First-principles data

| Compound | Case | Method | Remark | Electronic dielectric constant along a | Relative permittivity at optical frequencies for E ∥ b | c-axis electronic dielectric constant |
|---|---|---|---|---|---|---|
| KNbO3 (perovskite) | (001) film at 0% biaxial strain, space group R3m, pseudocubic axes a ≤ b | PBEsol on r²SCAN+rVV10 geometries | this method missed its lab check | 5.52 | 5.52 | 5.50 |
| SrTiO3 (perovskite) | (110) film clamped to the lattice of SrMoO3, space group P1, pseudocubic axes a ≤ b | PBEsol on r²SCAN+rVV10 geometries | this method missed its lab check; its symmetry isn't settled | 6.08 | 6.05 | 5.85 |
| anatase cell of 24 TiO2 units in which aluminum replaces 2 of the titanium atoms and 1 oxygen atom is missing | lowest arrangement found, stress-free, space group P2/m, the ideal anatase cell's axes a ≤ b | PBEsol | the same calculation in PBEsol on the r2SCAN+rVV10 structure missed its lab check | 6.38 | 6.18 | 5.88 |
| anatase TiO2 with 4 Al for Ti and 4 Sb for Ti in 8 formula units | lowest arrangement found, stress-free, space group P2/c, the ideal anatase cell's axes a ≤ b | PBEsol | the same calculation in PBEsol on the r2SCAN+rVV10 structure missed its lab check | 3.68 | 3.68 | 3.83 |
| perovskite SrTiO3 with 1 Sr replaced by Ca in a supercell of 8 formula units | stress-free, space group P1, pseudocubic axes a ≤ b ≤ c | PBEsol on r²SCAN+rVV10 geometries | this method missed its lab check | 6.20 | 6.20 | 6.33 |
| TiO2:Er (rutile, 2 Er_Ti + 1 V_O in 8 f.u.) | lowest arrangement found, stress-free, space group Imm2, the ideal rutile cell's axes a ≤ b | LDA | the same calculation in PBEsol on the r2SCAN+rVV10 structure missed its lab check | 5.48 | 5.48 | 6.05 |
| rock-salt polymorph of MgO | (111) film at -1% biaxial strain, space group R-3m, pseudocubic axes a ≤ b ≤ c | PBEsol on r²SCAN+rVV10 geometries | this method missed its lab check | 3.13 | 3.13 | 3.13 |
| perovskite BaTiO3 with 1 Mg and 2 Ta both substituting for Ti per 8 formula units | lowest arrangement found, stress-free, space group Cm, pseudocubic axes a ≤ b ≤ c | PBEsol on r²SCAN+rVV10 geometries | this method missed its lab check | 5.49 | 5.48 | 5.48 |
| TiO2:La,Cl (rutile, 1 La_Ti + 1 Cl_O in 8 f.u.) | lowest arrangement found, stress-free, space group Imm2, the ideal rutile cell's axes a ≤ b | PBEsol | the same calculation in PBEsol on the r2SCAN+rVV10 structure missed its lab check | 5.77 | 5.77 | 6.51 |
| anatase phase of TiO2 | (101) film at +0.5% biaxial strain, space group C2/m, the ideal anatase cell's axes | PBEsol on r²SCAN+rVV10 geometries | this method missed its lab check | 6.92 | 6.83 | 6.30 |
| rutile-type TiO2 with 1 Si substituted for Ti per 8 formula units | (110) film at -2% biaxial strain, space group C2/m, the ideal rutile cell's axes a ≤ b | PBEsol on r²SCAN+rVV10 geometries | this method missed its lab check; for one orientation of the dopants | 6.39 | 6.39 | 7.69 |
| perovskite CaTiO3 with 2 Ti replaced by Sn in a supercell of 8 formula units | one quasi-random cell, stress-free, space group P21, pseudocubic axes a ≤ b ≤ c | PBEsol on r²SCAN+rVV10 geometries | this method missed its lab check | 5.60 | 5.60 | 5.54 |
| a (111) superlattice of rock-salt SrO and BaO | 2 and 1 cation planes in turn, stress-free, space group P-3m1, pseudocubic axes a ≤ b ≤ c | PBEsol | the same calculation in PBEsol on the r2SCAN+rVV10 structure missed its lab check | 4.05 | 4.05 | 4.05 |
| perovskite LaLuO3 | (001) film at -1% biaxial strain, space group P21/m, pseudocubic axes a ≤ b | LDA | the same calculation in PBEsol on the r2SCAN+rVV10 structure missed its lab check | 4.74 | 4.53 | 4.76 |
| LaScO3 (perovskite) | (110) film at +2% biaxial strain, space group Pnma, pseudocubic axes a ≤ b | PBEsol | the same calculation in PBEsol on the r2SCAN+rVV10 structure missed its lab check | 5.12 | 5.12 | 4.95 |
| perovskite SrTiO3 with 4 Sr replaced by Ba in a supercell of 8 formula units | one quasi-random cell, (001) film at -1% biaxial strain, space group P42mc, pseudocubic axes a ≤ b | LDA | the same calculation in PBEsol on the r2SCAN+rVV10 structure missed its lab check; for one orientation of the dopants | 6.43 | 6.43 | 5.93 |
| rutile-type TiO2 with 1 substitutional Bi on the Ti sublattice and 1 interstitial H per 8-formula-unit cell | lowest arrangement found, stress-free, space group P1, the ideal rutile cell's axes a ≤ b | PBEsol on r²SCAN+rVV10 geometries | this method missed its lab check | 6.57 | 6.69 | 7.75 |
| Ruddlesden-Popper phase Sr4Ti3O10 | (001) film at +2% biaxial strain, space group Aea2, the ideal Ruddlesden-Popper cell's axes a ≤ b | PBEsol | the same calculation in PBEsol on the r2SCAN+rVV10 structure missed its lab check | 5.37 | 5.37 | 5.42 |
| a (001) superlattice of anatase TiO2 and HfO2 | 3 and 1 cation planes in turn, stress-free, space group C2, the ideal anatase cell's axes a ≤ b | PBEsol on r²SCAN+rVV10 geometries | this method missed its lab check; its symmetry isn't settled | 6.09 | 6.09 | 5.50 |
| Ruddlesden-Popper phase Sr3Hf2O7 | (001) film at 0% biaxial strain, space group Cmc21, the ideal Ruddlesden-Popper cell's axes a ≤ b | PBEsol on r²SCAN+rVV10 geometries | this method missed its lab check | 4.22 | 4.22 | 4.20 |
| perovskite SrTiO3 with 1 Sr replaced by Ba in a supercell of 4 formula units | (111) film at -2% biaxial strain, space group Pm, pseudocubic axes a ≤ b ≤ c | PBEsol | the same calculation in PBEsol on the r2SCAN+rVV10 structure missed its lab check; for one orientation of the dopants | 6.29 | 6.28 | 6.28 |
| KTaO3 (perovskite) | (001) film at +2% biaxial strain, space group Amm2, pseudocubic axes a ≤ b | PBEsol | the same calculation in PBEsol on the r2SCAN+rVV10 structure missed its lab check | 5.00 | 5.00 | 5.26 |
| rock-salt MgO with 4 Be for Mg in 16 formula units | one quasi-random cell, (111) film at -2% biaxial strain, space group P1, pseudocubic axes a ≤ b ≤ c | PBEsol on r²SCAN+rVV10 geometries | this method missed its lab check; for one orientation of the dopants | 3.17 | 3.16 | 3.17 |
| SrZrO3 (perovskite) | (111) film at -2% biaxial strain, space group P21/c, pseudocubic axes a ≤ b ≤ c | PBEsol | the same calculation in PBEsol on the r2SCAN+rVV10 structure missed its lab check | 4.65 | 4.68 | 4.68 |